1. TaS3(10-1) (P21/m)/W(110) (Im-3m) interface: r²SCAN+rVV10 ideal work of separation (W_sep) 2.11 J/m2, minimum atom–atom distance between film and substrate 2.29 Å, CPD -0.141 eV
2. CoAsS(100) (Pca21)/Ca3Ti2O7(100) (Cmc21), coincidence cell 2: r²SCAN+rVV10 with HSE06 band edges valence band offset E_v(film) − E_v(substrate) 2.78 eV, conduction band offset E_c(film) − E_c(substrate) 0.534 eV
3. TeO2(101) (P41212) contacted by VN(100) (Fm-3m): r²SCAN+rVV10 with HSE06 band edges (remark: this method failed a lab check: a barrier's change between two metals on one substrate) n-type SBH 1.21 eV, p-type SBH 2.92 eV
4. HfS3(001) (P21/m)/SrBiO3(10-1) (P21/c) interface: r²SCAN+rVV10 ideal work of separation (W_sep) 0.661 J/m2, minimum atom–atom distance between film and substrate 1.60 Å, interface dipole barrier 1.04 eV
5. In0.625Al0.375As/InAs0.4375P0.5625 on InP(001): HSE06 + SOC conduction band offset E_c(second layer) − E_c(first layer) -0.256 eV, valence band offset E_v(first layer) − E_v(second layer) 0.00385 eV, calculated band gap E_g of the first layer 1.15 eV, calculated band gap E_g of the second layer 0.896 eV
6. Pnma LaCrO3(001) on F-43m InAs(110): r²SCAN+rVV10 ideal work of separation (W_sep) 0.891 J/m2, minimum atom–atom distance between film and substrate 2.16 Å, interface dipole barrier -0.249 eV
7. Ta(110) coating on KCl(001): r²SCAN+rVV10 with HSE06 band edges n-type SBH 1.77 eV
8. AuGa2 on CdS(0001): DFT (r2SCAN) areal energy density of the interface 0.363 J/m2
9. GaS(0001) (P63/mmc)/BN(110) (F-43m) interface: r²SCAN+rVV10 ideal work of separation (W_sep) 0.269 J/m2, minimum atom–atom distance between film and substrate 3.34 Å, interface dipole barrier 0.0534 eV
10. Na3As(10-11) (P63/mmc)/RbI(100) (Fm-3m) interface: r²SCAN+rVV10 ideal work of separation (W_sep) 0.315 J/m2, minimum atom–atom distance between film and substrate 3.14 Å, interface dipole barrier 0.148 eV
11. junction between GaAs and Ga0.3125Al0.6875As, (110) orientation, at the in-plane lattice constant of GaAs: HSE06 + SOC conduction band offset E_c(second layer) − E_c(first layer) 0.252 eV, valence band offset E_v(first layer) − E_v(second layer) 0.393 eV, calculated band gap E_g of the first layer 1.30 eV, calculated band gap E_g of the second layer 1.95 eV
12. ML ZrSe2/Ag(111): r²SCAN+rVV10 with HSE06 band edges (remark: this method failed a lab check: a barrier's change between two contacts, against spectra) n-type SBH 0.212 eV, p-type SBH 0.830 eV
13. P63/m Nb3Te4(10-10) on Im-3m W(110): r²SCAN+rVV10 ideal work of separation (W_sep) 2.29 J/m2, minimum atom–atom distance between film and substrate 2.59 Å, CPD -1.33 eV
14. fluorite-type cobalt disilicide: DFT (r2SCAN) bulk modulus K 198 GPa [experiment: CoSi2 (Fm-3m): bulk modulus 158 GPa (298 K, 660 Å film on Si(100), from fitted C11 and C12, Brillouin scattering)]
15. F-43m BAs(110) on Fm-3m CaF2(110), fit 3: r²SCAN+rVV10 with HSE06 band edges valence band offset E_v(film) − E_v(substrate) 5.73 eV, conduction band offset E_c(film) − E_c(substrate) -2.01 eV
16. junction between In0.5Ga0.5As0.125P0.875 and In0.5Al0.3125Ga0.1875As0.3125P0.6875, (001) orientation, at the in-plane lattice constant of InP: HSE06 + SOC conduction band offset E_c(second layer) − E_c(first layer) 0.153 eV, valence band offset E_v(first layer) − E_v(second layer) 0.126 eV, calculated band gap E_g of the first layer 1.30 eV, calculated band gap E_g of the second layer 1.58 eV